Computed values

ordered Hf0.5Zr0.5O2 (Cmmm) by rev-vdW-DF2 -> relative energy E_rel (reference: Pc structure) 49.42 meV/atom